Calculated properties

Crystal  Space group  System  Theory  Calculated band gap E_g [eV]  experiment
c-boron nitride  -  uniaxial [110] strain of +3%  GW (G0W0@PBE)  5.58  unstrained BN (cubic, F-43m): band gap 6.36 eV (indirect)
CdSnSSe  R3m  on the lattice of PbSnSSe  HSE06 hybrid DFT  0.89  -